DFT results

formula; space group; theory; remark; result
ScRuSi; P-62m; the RPA on formation and cohesion (on r²SCAN's orbitals); -; "cohesive energy by the RPA 5.90 eV per atom; formation energy by the RPA -0.91 eV per atom"
orthorhombic ZnVS₃; C222₁; r²SCAN+rVV10; -; "density 3.46 g/cm³; energy above competing phases 376 meV/atom; cohesive energy 3.82 eV/atom"
monoclinic ScWP₂; P2₁/c; r²SCAN+rVV10; -; "density 7.24 g/cm³; energy above competing phases 95 meV/atom; cohesive energy 5.90 eV/atom; states at Fermi level 0.23 per eV per atom"
Pb2SbI; R-3m; r²SCAN+rVV10; -; energy of formation -0.33 eV per atom
monoclinic Cu₂PdGeO₅; P2/m; r2SCAN; the magnetic order is undecided; "largest atomic moment 0.57 μB; magnetisation 0.01 T; size of the spin polarisation at Fermi level 75 %; lead of parallel spins over the best other order -1 meV per magnetic atom"
(310) monoclinic Sc₂Mn₃Si surface; C2; r2SCAN; -; surface energy 1.63 J/m²
rhombohedral ZnInHfN₃; R3m; r2SCAN; -; volume 13.2 Å³ per atom
monoclinic Al₂TiTe₅; C2/m; r²SCAN+rVV10; the magnetic order is undecided; net moment 0.03 μB per atom
monoclinic Cu₅O₄; P2/m; r²SCAN+U; -; net moment 0.00 μB per atom
MoRu2Cu; P4/mmm; r2SCAN; -; energy of formation 0.16 eV per atom
cubic Cs₃RbAu₄; Pm-3m; r2SCAN; -; energy of formation -0.30 eV per atom
Mn3AlAs3; Cm; r²SCAN+rVV10; -; net moment 0.00 μB per atom